1. Pd5Si [C2/m]: SevenNet-l3i5 (machine-learned potential) ΔE_f -0.4 eV/atom
2. Ir2NbSb2Y [Pmn2_1, No. 31]: mBEEF (remark: doubtful: it includes the strain energy of another functional's geometry) ΔE_f -0.9 eV/atom
3. AsCaCu [P-6m2, No. 187]: PET-OMAD-S (machine-learned potential) ΔE_f -0.8 eV/atom
4. Al2C2CrNb3 [P3m1, No. 156]: BEEF-vdW ΔE_f -0.4 eV/atom
5. Ge3Ir7Si [P-6m2, No. 187]: DFT-HSE06 ΔE_f -0.2 eV/atom
6. Co4FeIn5 [P4/mmm, No. 123]: MACE-MPA-0 (machine-learned potential) ΔE_f 0.2 eV/atom
7. Sr3Pd3Ga2Sn [Cm]: DFT-r2SCAN ΔE_f -0.7 eV/atom
8. MoSi7C8 [P3m1]: TPSS (remark: doubtful: it includes the strain energy of another functional's geometry) ΔE_f -0.2 eV/atom